Compound; Functional; Remark; Result
Fdd2 Sr3As4(110) on C2/m Al2O3(100); r2SCAN+rVV10 with HSE06 band edges; -; "valence offset (film less substrate) 4.12 eV; conduction offset (film less substrate) -1.39 eV"
cubic CdS(110)/cubic BeTe(110); HSE06; -; valence offset (film less substrate) -1.48 eV
I-42d ZnGeAs2(100) on I-42d MgGeP2(001); r2SCAN+rVV10 with dielectric-dependent hybrid r2SCAN band edges; not checked against measurements; "valence offset (film less substrate) 0.80 eV; conduction offset (film less substrate) -0.49 eV"
tetragonal AlInP2(100) [zincblende (110)]/InSe(0001) (P63/mmc); r2SCAN+rVV10 with HSE06 band edges; -; "valence offset (film less substrate) -0.07 eV; conduction offset (film less substrate) 1.00 eV"
Pnma Sr2Si(100) on 4H SiC(10-10); r2SCAN+rVV10 with HSE06 band edges; -; "valence offset (film less substrate) 1.24 eV; conduction offset (film less substrate) -1.11 eV"
Pmc21 AlInN2(010) [wurtzite (10-10)] on Cmcm MgTi2O5(110); r2SCAN+rVV10 with HSE06 band edges; -; "valence offset (film less substrate) 1.55 eV; conduction offset (film less substrate) -0.38 eV"
tetragonal HfSiO4(101)/cubic K2O(110); r2SCAN+rVV10 with HSE06 band edges; -; "valence offset (film less substrate) -1.57 eV; conduction offset (film less substrate) 2.51 eV"
GaSe(0001) (P63/mmc)/hexagonal In2Se3(10-10); r2SCAN+rVV10 with HSE06 band edges; -; "valence offset (film less substrate) 0.78 eV; conduction offset (film less substrate) 0.70 eV"
cubic InP(110)/tetragonal AgInSe2(110); r2SCAN+rVV10 with dielectric-dependent hybrid r2SCAN band edges; not checked against measurements; "valence offset (film less substrate) 0.03 eV; conduction offset (film less substrate) 0.53 eV"
cubic ZnSe(110)/orthorhombic ScAlN2(110) [wurtzite (10-10)]; r2SCAN+rVV10 with HSE06 band edges; -; "valence offset (film less substrate) 0.91 eV; conduction offset (film less substrate) -0.96 eV"
trigonal MgI2(01-11)/orthorhombic SrCaSn(001); r2SCAN+rVV10 with HSE06 band edges; -; "valence offset (film less substrate) -3.52 eV; conduction offset (film less substrate) 0.00 eV"
F-43m BN(110) on R-3m CsICl2(11-20); r2SCAN+rVV10 with HSE06 band edges; -; "valence offset (film less substrate) -1.48 eV; conduction offset (film less substrate) 1.10 eV"
I41/a CaZnF4(101) on P63/mmc WS2(0001); r2SCAN+rVV10 with HSE06 band edges; -; "valence offset (film less substrate) -4.46 eV; conduction offset (film less substrate) 1.86 eV"
tetragonal MgGeP2(101)/tetragonal AgAlS2(101), coincidence cell 2; HSE06; this method missed its lab check; "valence offset (film less substrate) 0.35 eV; conduction offset (film less substrate) -0.75 eV"
P3121 Te(10-10) on I41/amd ZrSiO4(100); r2SCAN+rVV10 with HSE06 band edges; -; "valence offset (film less substrate) 3.46 eV; conduction offset (film less substrate) -2.61 eV"
monoclinic V2O5(001)/trigonal Ge2As2Te5(0001); r2SCAN+rVV10 with HSE06 band edges; -; "valence offset (film less substrate) -2.40 eV; conduction offset (film less substrate) -0.02 eV"